r2SCAN meta-GGA run on monoclinic HfO2 (#14), In_Hf-H_i pair finished: pair binding energy (positive if bound) for (In_Hf-H_i)× from In_Hf′ + H_i• = 0.47 eV, pair binding energy (positive if bound) for (In_Hf-H_i)′′ from In_Hf′ + H_i′ = -0.13 eV
HSE06 hybrid DFT run on α-quartz SiO2 (P3221), S on O's site next to a vacancy of O (remark: S_O–v_O(-2) has rearranged away from the named sites; the host may rearrange around S_O–v_O(-2)) finished: pair binding energy (positive if bound) for (S_O-V_O)′′ from S_O× + V_O′ + e⁻ = 0.71 eV